First-principles data

| formula | symmetry | system | theory | remark | result |
|---|---|---|---|---|---|
| the reactant complex of the gas-phase protolysis Zr(NH2)Cl3 + NH3 → Zr(NH2)2Cl2 + HCl | - | singlet | ωB97X-D3(BJ) | - | Zr-Cl distance (bond that the reaction breaks) 2.38 Å; Zr-Cl Mayer bond order (bond that the reaction breaks) 0.99; H-N distance (bond that the reaction breaks) 1.02 Å; H-N Mayer bond order (bond that the reaction breaks) 0.97; Zr-N distance (bond that the reaction forms) 2.41 Å; Zr-N Mayer bond order (bond that the reaction forms) 0.34 |
| GaAlSb<sub>2</sub> | No. 115 | Fe at an interstitial site, ordered phase of the alloy, optimal growth conditions for incorporation, Fe chemical potential -0.1 eV relative to its elemental reference | r2SCAN+rVV10 with HSE06 band edges | a lower state may be missing; the defect may not keep this charge in a larger cell; not checked against measurements | formation energy with Fermi level at valence band top (charge +3) 2.39 eV; formation energy with Fermi level at valence band top (charge -1) 3.92 eV |
| OOH(ads) on Ir(111) (1.9 CH3C5H4/nm² preadsorbed) | - | 1.61 nm² of surface per periodic cell | r2SCAN+rVV10//rev-vdW-DF2 | the same calculation in rev-vdW-DF2 missed its lab check on clean surfaces; an adsorbed state may be short-lived | formation energy (against H2O(g) and H2(g)) 3.01 eV |
| wurtzite GaN with 33.3% Gd on the cation sublattice | - | (0001) film, ε<sub>xx</sub> = ε<sub>yy</sub> = 0%, single SQS cell (Ga<sub>32</sub>Gd<sub>16</sub>N<sub>48</sub>), lowest unconstrained switching pathway found, 48 f.u. switched | GGA-PBEsol | not checked against measurements | switching barrier 47.8 meV per formula unit |
| 4H-SiC | - | C-site P next to Si-site Ti, 4H polytype, charge +1, C3v symmetry, atom: the defect's P, with 3 Si and 1 Ti as neighbours | HSE06 at r2SCAN's lattice | - | single-atom (Einstein) wavenumber (stiffest axis, with all other atoms held) 454 cm-1 |
| gaseous AlCl3(OH2) | - | name: aquatrichloroaluminium | G0W0@ωB97X-D3(BJ)//ωB97X-D3(BJ) | not checked against measurements | binding energy of occupied level 8 (counted from the highest, with levels of like energy grouped) 22.1 eV; binding energy of occupied level 9 (counted from the highest, with levels of like energy grouped) 24.7 eV; binding energy of occupied level 10 (counted from the highest, with levels of like energy grouped) 25.1 eV; binding energy of occupied level 11 (counted from the highest, with levels of like energy grouped) 35.8 eV |
| Ga<sub>2</sub>O<sub>3</sub> (amorphous) | - | O atom (bonded to 3 Ga at 1.80 to 1.96 Å), quenched, defect-free, sample ID 5 | r²SCAN | such values missed their lab check; a learned potential made the glass | quadrupole coupling C_Q of ¹⁷O 5.49 MHz; field-gradient asymmetry η 0.47 |
| the aqueous equilibrium [Cd(CH2N5)(H2O)5]⁺ ⇌ [Cd(CH2N5)(OH)(H2O)4] + H⁺ | - | ligand, in any protonation state: 5-aminotetrazolate | ωB97M-V/SMD//B3LYP-D4 with no outer waters and a literature proton hydration energy | this method missed its lab check; the method's mean absolute error on like measurements is 4.1 log units | pKa at 25 °C 8.8; standard Gibbs energy of reaction at 25 °C 50.2 kJ/mol |